tetragonal BaTiO3 [P4mm], +2% biaxial strain in the (110) plane by HSE06 hybrid DFT -> theoretical smallest direct gap 3.690 eV [experimental value: unstrained BaTiO3 (tetragonal, P4mm): smallest direct gap 3.05 eV (single crystal, 298 K, from k^2 extrapolation, optical absorption edge)]